Calculated properties

We ran DFT-HSE06 on monoclinic W-Ta-Mo-Ru compound WTaMoRu5 in Cm and found that its ΔE_f is -0.1 eV/atom.
We ran DFT (LDA) on rhombohedral potassium rhenium bromide KReBr6 in R-3 (-1% biaxial strain parallel to (0001)) and found that its D(E) averaged from about 0.2 eV below to about 0.2 eV above E_F is 0.597 states/eV per atom, its spin polarisation in the vicinity of the Fermi level is 96.55 % and its largest local spin magnetic moment μ_spin is 1.435 Bohr magnetons.
When orthorhombic Mg2SeS in Pmc2_1 is calculated with DFT-PBEsol, the median of the optical transition energies is 6.305 eV.
We ran PET-OMAD-S (machine-learned potential) on monoclinic Cd2Pb3S2Te3 in Cm (remark: without LO-TO splitting) and found that its highest optical phonon frequency at Γ is 194 cm^-1.
We ran GFN1-xTB (tight binding) on orthorhombic sodium germanide NaGe6 in Cmcm (remark: doubtful: it relaxed to a cell whose proportions differ from the given one's by over 8%) and found that its average volume per atom is 23 Å³/atom.
When trigonal PtTiS2Se2 in P-3m1 (cell parameters taken from TiSnS2Se2) is calculated with vdW-DF-cx (remark: doubtful: the gap is so narrow that the bands may be crossed or inverted), the calculated band gap E_g is 0.1 eV.
We ran evGW0@r2SCAN on triclinic C2H18HgN2O12S2 in P-1 (at a pressure of 1 GPa) and found that its calculated band gap E_g is 6.9 eV.
When orthorhombic Mg8SeTe7 in Fmm2 (-1.5% biaxial strain parallel to (100)) is calculated with DFT-PBEsol, the hole eff. mass (directional harmonic avg.) is 0.435 mₑ, the strain energy E_s is 2.617 meV/atom and the mean biaxial stress (tension positive) is -0.843 GPa.
When VRh2 in I4/mmm is calculated with r2SCAN+rVV10, the D(E) averaged from about 0.2 eV below to about 0.2 eV above E_F is 1.087 states/eV per atom and the average electron speed at the Fermi level is 4.148 10⁵ m/s.
When orthorhombic Hg2Zn6S6TeSe in Imm2 (-0.8% biaxial strain parallel to (001)) is calculated with DFT-r2SCAN, the average volume per atom is 22 Å³/atom.
Measurements on unstrained ZrSe2 (1T, P-3m1) find a band gap of 1.1 eV. We ran rev-vdW-DF2 on rhombohedral zirconium selenide ZrSe2 in R-3m (cell parameters taken from ZrS2) and found that its calculated band gap E_g is 0.0 eV.
We ran r2SCAN+D3(BJ) on monoclinic C4H12Br4CuN2 in C2/c (at a pressure of 3 GPa) (remark: without LO-TO splitting) and found that its highest optical phonon frequency at Γ is 3268 cm^-1.
When cubic Nb-Sn compound NbSn in Pm-3m is calculated with DFT-PBEsol, the average volume per atom is 19 Å³/atom.
We ran DFT-HSE06 on tetragonal Nb-Co-Al compound NbCo3Al2 in P4/mmm (remark: doubtful: it includes the strain energy of another functional's geometry) and found that its ΔE_f is -0.2 eV/atom.
We ran PBEsol+DMFT on orthorhombic barium manganese selenide Ba2MnSe4 in Fmmm (-3% [100] uniaxial strain) (remark: not the ground state) and found that its calculated band gap E_g is 0.0 eV.
When cubic rubidium vanadium nitride RbVN2 in Fd-3m is calculated with PET-OMat-S+D3(BJ) (machine-learned potential) (remark: without LO-TO splitting), the highest optical phonon frequency at Γ is 1065 cm^-1.
When orthorhombic Zr-Co-Cu compound Zr2Co2Cu in Immm is calculated with vdW-DF-cx, the D(E) averaged from about 0.2 eV below to about 0.2 eV above E_F is 0.918 states/eV per atom.
We ran rVV10 on monoclinic C18H10Cl2O2S2 in P2_1/c and found that its ΔE_f is -0.2 eV/atom.
We ran DFT-r2SCAN on tetragonal cesium silver cadmium telluride CsAgCdTe2 in I-4m2 and found that its electron effective mass m* is 0.19 mₑ.
When tetragonal barium titanium oxide Ba2TiO4 in I4/mmm is calculated with DFT-r2SCAN, the hole eff. mass (directional harmonic avg.) is 1.311 mₑ.
When cubic copper chromium aluminum selenide CuCr4AlSe8 in F-43m (-2% [110] uniaxial strain) is calculated with DFT (LDA), the net magnetization is 0.9 Bohr magnetons per atom.
When HfGe2Si3N8 in Pm is calculated with DFT-r2SCAN (remark: doubtful), the hole eff. mass (directional harmonic avg.) is 1.423 mₑ.
We ran PET-MAD-S 1.6 (machine-learned potential) on hexagonal Ti-Ta-Cu compound Ti2TaCu6 in P6/mmm (remark: without LO-TO splitting) and found that its highest optical phonon frequency at Γ is 275 cm^-1.
When CuTaNbSb3 in I212121 is calculated with DFT-PBEsol, the ΔE_f is -0.2 eV/atom.